Simulation summary

Task: estimate the PET-OMat-S (machine-learned potential) result for PtMoGe (Pnma, no. 62).
Answer: volume per atom 15.5 A^3/atom